Calculated properties

crystal & space group & system & method & remark & result \\
\hline
bare 2×1-reconstructed diamond(100) with symmetric dimers & - & etch step NF3(g) → F (on 1 C) + NF2 (near the surface, with no covalent bond to it) (NF3 breaking its N-F bond), 1.01 nm² surface cell & r²SCAN+rVV10 & not checked against measurements; a structure isn't fully relaxed; r2SCAN+rVV10's magnetism here may be an artefact & energy of the product state with respect to the non-interacting reactants -2.14 eV \\
ZB indium(III) phosphide & - & nearest-neighbor Mg$_{\mathrm{In}}$–P$_{\mathrm{In}}$ pair, charge 0, spin 1/2, about C1 symmetry, nucleus: P with 1 P at 2.27 Å and 3 In at 2.61 to 2.68 Å, 4.0 Å from the atom with the most spin & PBEsol on HSE06 geometries & the isotropic part lacks core polarization; in a test radical the isotropic part was over 25% off the all-electron value & isotropic ³¹P hyperfine coupling constant 110 MHz; b(³¹P) (A∥ = a + 2b) 17.1 MHz \\
Ru2Al3 & I4/mmm & S trapped at a vacancy of Ru, S next to 4 Ru and 5 Al, one Al atom moved from its own site to a site of Ru & r2SCAN meta-GGA & - & Bader charge on S -0.88 e; V$_{Bader}$(S) 15.3 Å³ \\
anatase TiO2 & I41/amd & F on O's site next to Y on Ti's site, charge +1, spin 1/2, about C2v symmetry, nucleus: Ti with 6 O at 1.82 to 2.14 Å, 2.14 Å from the atom with the most spin, mean of 2 alike & r²SCAN on HSE06 geometries & a lower, rearranged state exists; in a test radical the isotropic part was over 25% off the all-electron value & isotropic hyperfine parameter a for ⁴⁷Ti 3.92 MHz; A$_{dip}$(⁴⁷Ti) (A∥ = A$_{iso}$ + 2A_dip) -0.17 MHz \\
monoclinic zirconium oxide & P2$_{1}$/c, No. 14 & nearest-neighbor Ta$_{\mathrm{Zr}}$–V$_{\mathrm{O}}$ pair, charge 0, spin 1/2, on the O site with 4 Zr at a mean 2.21 Å, about C1 symmetry, nucleus: Zr with 7 O at 2.04 to 2.27 Å, 3.58 Å from the atom with the most spin & HSE06 hybrid DFT & not checked against measurements & ⁹¹Zr quadrupole coupling constant C$_{Q}$ -22.2 MHz; quadrupolar asymmetry parameter η$_{Q}$ 0.62 \\
otherwise H-covered Si(110) & - & band of the Si-H stretch of SiH bonded to Ge and two Si (one mode per cell) beside the reacting site before the step SiH2Cl2(g) → SiHCl2* + H* (at two bonded surface atoms (bare Ge and bare Ge)), 1.3 nm² cell & rev-vdW-DF2 & - & harmonic frequency 2049 1/cm \\
fluorine incorporated in place of oxygen in an amorphous oxide of In, Ga and Zn in the atomic ratio 2:3:1 & - & in place of an O atom that was bonded to Ga at 1.86 and 1.87 Å and In at 2.30 Å, Fermi level at the bottom of the conduction band, with 1/2 F$_{2}$ and 1/2 O$_{2}$ as references & HSE06 hybrid DFT & a learned potential made the glass; not checked against measurements; one site in one model; includes a lasting rearrangement of the glass & E^f (q = +1) -0.73 eV \\
H-covered Ge(001)-2×1 & - & reaction SnH4(g) + H* → SnH3* + H2(g) (exchange with a surface group; the two bonds swap partners) at a surface Sn atom next to Ge, 2.56 nm² cell & ωB97M-V//r²SCAN+rVV10 with a CCSD(T) cluster correction & not checked against measurements & activation energy from the adsorbed state 1.65 eV; E$_{TS}$ relative to separated reactants 1.34 eV; E$_{a}$,rev (from adsorbed products) 2.24 eV; overall reaction barrier, maximum energy rise from any state to a subsequent state, including product desorption 1.65 eV \\
bare TiN(100) surface & - & reaction SiH3(NiPr2) → SiH3* + NiPr2* (dissociative adsorption), 1.16 nm² surface cell & rev-vdW-DF2//r²SCAN+rVV10 & not checked against measurements & product energy referenced to the separated reactants, at the energetically preferred site found -0.95 eV \\
a single Sb adatom on bare β-Si3N4(0001) & - & unreacted with the surface & rev-vdW-DF2 & the same calculation in r2SCAN+rVV10 missed its lab check; the surface is metastable, as it has a lower form & −E$_{ads}$, relative to the free atom (positive for stable adsorption) 3.13 eV \\
gas-phase ion-pair formation e⁻ + TaCl4(NHMe) → TaCl4⁻ + NHMe⁺ (rearranged) + e⁻ & - & - & CCSD(T)//ωB97X-D3(BJ) & not checked against measurements; a ground state's spin is unsure & thermodynamic threshold energy at 0 K 7.66 eV \\
near-interfacial V_O defect with one H atom added, a-ZrO$_{2}$ on a-Al$_{2}$O$_{3}$ & - & 0.1 Å into the a-Al$_{2}$O$_{3}$ from interface 1 & HSE06 hybrid DFT & one site in one model; the defect moves or rebonds away from this site; a lower structure may be missing; the passivant doesn't stay bonded at the defect; a nearby site is lower; a lower state of another sort isn't counted; includes a wider rearrangement of the stack; not checked against measurements & E$_{b}$(H) at constant q = +2 (vs. free H atom, E$_{b}$ > 0 means bound) 0.37 eV \\